Formula & Case & Functional & Remark & Standard Gibbs energy change at 25 °C [kJ/mol] \\
\hline
the aqueous conversion of [Ce(C6H5O7)(OH)(H2O)4] (square antiprismatic, singlet, ligand bound by 1 alcohol O and 2 carboxyl O, protonated at carboxyl O) to [Ce(C6H5O7)(OH)(H2O)3] (capped octahedral, singlet, ligand bound by 1 alcohol O and 2 carboxyl O, protonated at carboxyl O) & balanced by liquid water; ligand, in any protonation state: citrate & PBE0-D3(BJ)/SMD//B3LYP-D4 with no outer waters & not checked against measurements & -3.9 \\
the aqueous conversion of [Ce(C5HF6O2)(H2O)6]²⁺ (square antiprismatic, doublet, ligand bound by 2 carbonyl O) to [Ce(C5HF6O2)(H2O)7]²⁺ (capped square antiprismatic, doublet, ligand bound by 2 carbonyl O) & balanced by liquid water; ligand, in any protonation state: hexafluoroacetylacetonate & PBE0-D3(BJ)/SMD//B3LYP-D4 with no outer waters & not checked against measurements & 6.2 \\